Simulation summary

formula, symmetry, case, functional, remark, excess energy with respect to bulk at 0 K [eV/atom], excess energy normalized by the nominal surface area at 0 K [J/m2]
hexagonal NbSi2, "P6222, hexagonal", "self-supporting film (orientation (0001), thickness 1.1 nm), 5-atomic-layer-thick film", PBEsol on rescaled r2SCAN geometries, not checked against measurements, 0.416, 2.52